a-InGaZnO4 (cooling rate 3 K/ps), In atom (bonded to 6 O at 2.12 to 2.24 Å), defect-free quenched configuration #6 | DFT (r2SCAN) (remark: such values missed their lab check, which had only other elements; a learned potential made the glass; the sign means little, as η is near 1) | nuclear quadrupole interaction constant C_Q(¹¹⁵In): 87 MHz | quadrupole asymmetry parameter η: 0.92
amorphous In-Ga oxide (In:Ga = 2:1), In atom (neighbours O at 2.06, 2.08, 2.10, 2.18 and 2.18 Å; nearest metal Ga at 3.01 Å; 3.03 Å from the defect) at interstitial H (charge +1; as a hydroxyl; nearest metals In at 2.5 Å, In at 2.6 Å, In at 2.8 Å, Ga at 2.9 Å and In at 3.0 Å) | HSE06 on r2SCAN geometries (remark: such values missed their lab check, which had only other elements; a learned potential made the glass; includes a lasting rearrangement of the glass) | nuclear quadrupole interaction constant C_Q(¹¹⁵In): 353 MHz | quadrupole asymmetry parameter η: 0.32
a-In–Ga–Zn–O with cation ratio In:Ga:Zn = 1:4:1, In atom (bonded to 6 O at 2.07 to 2.33 Å), defect-free quenched configuration #7 | HSE06 on r2SCAN geometries (remark: such values missed their lab check, which had only other elements; a learned potential made the glass) | nuclear quadrupole interaction constant C_Q(¹¹⁵In): 113 MHz
a-In–Ga–Zn–O with cation ratio In:Ga:Zn = 10:1:1, In atom (bonded to 4 O; to 5 O without the defect; 2.46 Å from the defect) at an O vacancy (charge 0; the missing O was bonded to 2 In, 1 Ga and 1 Zn; nearest metals In at 1.4 Å, Ga at 1.7 Å, In at 2.5 Å, Zn at 2.6 Å and In at 3.5 Å) | DFT (r2SCAN) (remark: such values missed their lab check, which had only other elements; a learned potential made the glass) | nuclear quadrupole interaction constant C_Q(¹¹⁵In): -197 MHz | quadrupole asymmetry parameter η: 0.48
amorphous In-Zn-O with In:Zn = 5:1, In atom (bonded to 5 O; to 6 O without the defect; 2.26 Å from the defect) at an O vacancy (charge +2; the missing O was bonded to 3 In; nearest metals In at 2.3 Å, In at 2.5 Å, In at 3.2 Å, In at 3.6 Å and In at 3.7 Å) | DFT (r2SCAN) (remark: such values missed their lab check, which had only other elements; a learned potential made the glass; includes a lasting rearrangement of the glass) | nuclear quadrupole interaction constant C_Q(¹¹⁵In): 296 MHz | quadrupole asymmetry parameter η: 0.61
am-In2O3, In atom (bonded to 5 O at 2.06 to 2.23 Å), defect-free quenched configuration #5 | HSE06 on r2SCAN geometries (remark: such values missed their lab check, which had only other elements; a learned potential made the glass) | nuclear quadrupole interaction constant C_Q(¹¹⁵In): -271 MHz
a-In–Ga–Zn–O with cation ratio In:Ga:Zn = 4:1:1, In atom (bonded to 6 O; 3.34 Å from the defect) at interstitial H (charge +1; as a hydroxyl; nearest metals Ga at 2.6 Å, In at 2.6 Å, In at 2.8 Å, In at 3.0 Å and In at 3.3 Å) | DFT (r2SCAN) (remark: such values missed their lab check, which had only other elements; a learned potential made the glass; the structure isn't a minimum in HSE06; includes a lasting rearrangement of the glass) | nuclear quadrupole interaction constant C_Q(¹¹⁵In): 103 MHz | quadrupole asymmetry parameter η: 0.82
amorphous In-Zn-O with In:Zn = 1:2, In atom (bonded to 4 O; 2.63 Å from the defect) at interstitial H (charge -1; as a hydroxyl; nearest metals Zn at 2.4 Å, Zn at 2.4 Å, In at 2.6 Å, In at 2.7 Å and Zn at 2.7 Å) | DFT (r2SCAN) (remark: such values missed their lab check, which had only other elements; a learned potential made the glass; it may ionize in a larger cell; metals trap two of the electrons, and in HSE06 such forms are almost never as stable as charge +1; includes a lasting rearrangement of the glass) | nuclear quadrupole interaction constant C_Q(¹¹⁵In): 284 MHz | quadrupole asymmetry parameter η: 0.53
a-In–Ga–Zn–O with cation ratio In:Ga:Zn = 1:1:4, In atom (bonded to 6 O; 3.82 Å from the defect) at an O vacancy holding two H (charge 0; as two H on metals; the missing O was bonded to 2 In and 2 Zn; nearest metals In at 2.0 Å, Zn at 2.1 Å, Zn at 2.2 Å, In at 2.9 Å and Ga at 3.1 Å) | DFT (r2SCAN) (remark: such values missed their lab check, which had only other elements; a learned potential made the glass) | nuclear quadrupole interaction constant C_Q(¹¹⁵In): -184 MHz | quadrupole asymmetry parameter η: 0.88
amorphous In-Zn oxide (In:Zn = 2:1), In atom (bonded to 5 O at 2.09 to 2.24 Å), defect-free, quenched sample 6 | HSE06 on r2SCAN geometries (remark: such values missed their lab check, which had only other elements; a learned potential made the glass) | nuclear quadrupole interaction constant C_Q(¹¹⁵In): 169 MHz
amorphous In-Ga-O with In:Ga = 3:1, In atom (bonded to 5 O at 2.07 to 2.19 Å), defect-free quenched configuration #7 | HSE06 on r2SCAN geometries (remark: such values missed their lab check, which had only other elements; a learned potential made the glass) | nuclear quadrupole interaction constant C_Q(¹¹⁵In): 371 MHz
amorphous In-Zn-O with In:Zn = 1:1, In atom (bonded to 5 O at 2.04 to 2.34 Å), defect-free quenched configuration #7 | HSE06 on r2SCAN geometries (remark: such values missed their lab check, which had only other elements; a learned potential made the glass) | nuclear quadrupole interaction constant C_Q(¹¹⁵In): -369 MHz